compound & case & theory & remark & result \\
\hline
[CH3][N]1[SiH]2[N]([CH3])[C]12[CH3] adsorbed on Ni(111) & - & RPBE//rev-vdW-DF2 & the same calculation in rev-vdW-DF2 missed its lab check on binding energies; some starts fell apart, so it may be short-lived & harmonic free energy of adsorption at 10 Pa (200 °C) -1.06 eV; harmonic free energy of adsorption at 10 Pa (300 °C) -0.79 eV; harmonic free energy of adsorption at 10 Pa (400 °C) -0.51 eV \\
H transfer to the surface, SiHOC(CF$_3$)(CHC(CF$_3$)(O))* → SiOC(CF$_3$)(CHC(CF$_3$)(O))* + H*, on Rh(100) & - & r2SCAN+rVV10//rev-vdW-DF2 & not checked against measurements & reaction energy (each species adsorbed separately) -0.30 eV \\
amorphous indium zinc oxide with an atomic In:Zn ratio of 2:1 & O atom (neighbours Zn at 1.96 Å (which has 4 O), In at 2.18 Å (5 O), In at 2.19 Å (6 O), In at 2.20 Å (5 O); 2.42 Å from the defect) at an O vacancy (charge +2; the missing O was bonded to 2 In and 2 Zn; nearest metals Zn at 2.1 Å, In at 2.4 Å, Zn at 2.5 Å, In at 2.7 Å and In at 3.2 Å), 1 eV broadening, energy scale calibrated to ZnO's measured peak & LAK with a full core hole on r2SCAN geometries & such values missed their lab check; a learned potential made the glass & onset of the O K-edge absorption (where the cross-section reaches 0.25 Mb) 531.47 eV; centroid of the O K-edge absorption (over 528 to 548 eV) 538.47 eV; peak energy of the O K-edge absorption (1st of 4 peaks) 534.1 eV; peak energy of the O K-edge absorption (2nd of 4 peaks) 535.9 eV; peak energy of the O K-edge absorption (3rd of 4 peaks) 538.3 eV; peak energy of the O K-edge absorption (4th of 4 peaks) 543.6 eV \\
SiH$_3$* on Ni/Si-terminated NiSi(111) bearing 1.9 pre-adsorbed N,N′-dimethylacetamidinate (Me-amd) ligands per nm² & 1.54 nm² cell, Me-amd: N,N'-dimethylacetamidinate & RPBE//rev-vdW-DF2 & the same calculation in rev-vdW-DF2 missed its lab check on clean surfaces; the layer rearranges into a higher form than its reference, and a lower one may exist; the search may have missed a lower arrangement of the layer & formation energy (against SiH4(g) and H2(g)) -0.86 eV \\